According to r²SCAN+SOC, InRh7 (Fm-3m, no. 225) has a DOS within ~0.4 eV of EF of 1.029 states/eV per atom.

At the rev-vdW-DF2 level, an ultrathin sheet of CDW phase of 1T-titanium diselenide (2 layers thick) shows a mean nearest-neighbour (NN) spacing of 2.511 Å, a geometric thickness (center to center of the outermost atoms) of 9.185 Å and an average spacing between neighboring layers of 6.066 Å.

At the r2SCAN meta-GGA level, a zinc substitutional on rhodium in CsCl-type rhodium aluminide (1 of 32 replaced) shows a DOS within ~0.4 eV of EF of 0.319 states/eV per atom.

At the r2SCAN meta-GGA level, a (100)-oriented EuIn4 surface (C2/m, no. 12) (11.1 Å thin film) shows a γ_surf of 0.64 J m⁻².

According to r2SCAN meta-GGA, Ge substituting for Ir in Nb3Ir (Pm-3n) (1 in 8) has a substitutional energy of 0.74 eV.

According to r2SCAN meta-GGA, GaHfSi2Ti (Cm, no. 8) has a density ρ of 7.366 g/cc, a mean nearest-neighbour (NN) spacing of 2.519 Å, a Hf–neighbour distance averaged over the 8 closest atoms of 2.767 Å and a Ti–neighbour distance averaged over the 8 closest atoms of 2.735 Å.

According to DFT (PBEsol), Al2Ir5Ru3Ta6 (I4mm, no. 107) (remark: doubtful: the cell and its end members may not have kept one structure) has an E_mix (ref. Ta3Ru4Al and Ta3Ir4Al, both P4/mmm) of 34.96 meV/atom.

At the AM05 level, neutral interstitial zirconium in GeO8TiZr2 (I-4, no. 82) (cell size N_atoms = 24) (remark: doubtful: a missing or small moment may come from starting with too little spin, or none) shows a calculated max. energy gap near EF of 2.392 eV and a calculated HOMO-LUMO gap of 0.000 eV.